DFT results

Pa3AsN4 (space group R-3m) (temperature: 1600) was studied in PET-MAD corrected by r2SCAN, where its difference between the largest and the smallest expansion along the cell's axes, from 300 K to 1600 K, in dynamics under a potential corrected by DFT equals 0.8 10⁻⁶/K.